DFT results

## C12H14Br2N2PdS in P-1, No. 2
r2SCAN+rVV10 results
average Bader volume per N atom: 11.0 Å3
average Bader volume per H atom: 6.2 Å3
average Bader volume per Pd atom: 19.7 Å3
average Bader volume per C atom: 10.0 Å3
average Bader volume per S atom: 19.0 Å3
average Bader volume per Br atom: 38.3 Å3